The reaction MoO2Cl2 → MoO2Cl* + Cl* at a full inhibitor layer of methanethiol (bound by MeSH → CH3S* + ½ H2; 7.8 per nm²), less one molecule per cell, on clean Mo(110) surface (slab cell with a surface area of 1.54 nm²) was studied in r2SCAN+rVV10, where its shorter of the two reacting Mo-Cl distances at the TS equals 2.66 angstrom and its longer reacting Mo-Cl distance at the transition state equals 2.91 angstrom.
Within r2SCAN+rVV10, the reaction MoCl5 → MoCl4* + Cl* at a full inhibitor layer of C6H6 (bound by C6H6 → C6H5* + ½ H2; 2.7 per nm²) on clean W(110) surface (slab cell with a surface area of 1.48 nm²) (remark: the inhibitors move aside, over an unknown barrier) is found to have a reacting Mo-Cl distance at the transition state of 3.48 angstrom, a reacting Mo-W distance at the transition state of 3.41 angstrom and a reacting Cl-W distance at the transition state of 2.54 angstrom.
Within r2SCAN+rVV10, the reaction MoO2Cl2 → MoO2Cl* + Cl* at a full inhibitor layer of pyridine (bound by pyridine → C5H4N* + ½ H2; 4.7 per nm²), less one molecule per cell, on clean Cu(111) surface (slab cell with a surface area of 1.48 nm²) (remark: the inhibitors move aside, over an unknown barrier) is found to have a reacting Mo-Cl distance at the transition state of 3.48 angstrom, a reacting Cl-Cu distance at the transition state of 2.33 angstrom and a reacting Mo-Cu distance at the transition state of 2.48 angstrom.